Computed values

We ran r2SCAN+rVV10 on the (100) surface of ZrO2 [P42/nmc] (5.4 Å film) and found that its VBM depth below vacuum is 5.2 eV.
We ran PBE0@PBE on the (110) surface of rock-salt BaS [Fm-3m] (8.9 Å film) and found that its VBM depth below vacuum is 4.9 eV. In experiments on BaS (cubic, Fm-3m), the ionisation energy is 4.9 eV (298 K, photoelectric threshold).
We ran DFT (PBE) on a (110) slab of silicon-III (hydrogen-terminated film, 7.1 Å thick) and found that its VBM depth below vacuum is 4.7 eV.
We ran HSE06@PBE on a 2D sheet of cadmium iodide (in-plane strain ε<sub>xx</sub> = ε<sub>yy</sub> = +2.25%) and found that its VBM depth below vacuum is 7.0 eV.
We ran HSE06@PBE on a (11-20) slab of rhombohedral AlGaO<sub>3</sub> [R-3] (d<sub>slab</sub> = 4.9 Å) and found that its VBM depth below vacuum is 8.1 eV.
When a 2D sheet of monoclinic Sn<sub>2</sub>ZrS<sub>3</sub>Se<sub>3</sub> [Cm] (1 ML) is calculated with rev-vdW-DF2 (remark: doubtful), the VBM depth below vacuum is 6.0 eV.
When a 2D sheet of trigonal platinum disulfide [P-3m1] (4 monolayers) is calculated with rVV10, the VBM depth below vacuum is 5.5 eV.
We ran r2SCAN+rVV10 on a (110) slab of tetragonal tin diselenide [I-42d] (d<sub>slab</sub> = 10.2 Å) and found that its VBM depth below vacuum is 6.2 eV.
When a (0001) slab of 4H-germanium (hydrogen-terminated film, 20.0 Å thick) is calculated with revPBE, the VBM depth below vacuum is 4.2 eV.
We ran RPBE+D3 on a sheet of Janus SnSSe [P3m1] (3 layers) (remark: doubtful) and found that its VBM depth below vacuum is 5.6 eV.
When a (100) slab of monoclinic hafnium titanate [C2/m] (d<sub>slab</sub> = 18.3 Å) is calculated with B3LYP, the VBM depth below vacuum is 6.8 eV.
When a (10-10) slab of trigonal Ga<sub>6</sub>AsP<sub>2</sub>Sb<sub>3</sub> [P31m] (d<sub>slab</sub> = 12.5 Å) is calculated with DFT (PBE), the VBM depth below vacuum is 4.6 eV.
When a (010) slab of arsenopyrite iron arsenic sulfide (d<sub>slab</sub> = 14.0 Å) is calculated with DFT (PBE) (remark: doubtful), the VBM depth below vacuum is 4.7 eV.
When a (110) film of TiSnS4 (about 8 Å thick (on the ordered crystal's own axes), with Se for the outermost S) is calculated with DFT-LDA, the VBM depth below vacuum is 6.3 eV.
We ran optB88-vdW on a 2D sheet of hexagonal Ga<sub>2</sub>TeSe [P6<sub>3</sub>mc] (3 monolayers) (remark: doubtful) and found that its VBM depth below vacuum is 4.7 eV.
When a (100) slab of orthorhombic Al<sub>5</sub>P<sub>3</sub>As<sub>2</sub> [Imm2] (d<sub>slab</sub> = 5.9 Å) is calculated with DFT (PBEsol), the VBM depth below vacuum is 5.5 eV.